First-principles data

MoS2 monolayer after replacement of 11.5 S/nm² with 2 O per S, 1.40 nm² slab cell / r2SCAN+rVV10 (remark: a rebuilt layer, which a real surface needn't reach; from a provisional projection) / mean ICOHP in the starting surface of the molybdenum–sulfur back bonds that remain intact, surface Mo subsequently bonded to 2 added O -3.46 eV / mean ICOHP of remaining molybdenum–sulfur back bonds after the modification at surface Mo attached to 2 added O -5.70 eV